First-principles data

Task: estimate the PBE result for tetragonal Co2Al2Si [#116].
Answer: density 5.20 g/cc, formation energy with respect to competing phases 129 meV per atom, cohesion energy 4.71 eV per atom and DOS at EF 0.30 per eV per atom

Experiment gives La2(CN2)3 (phase not stated) a formation enthalpy of -229 kcal/mol (298 K).
Task: estimate the r2SCAN+rVV10 result for La2(CN2)3 [C2/m].
Answer: heat of formation -0.95 eV per atom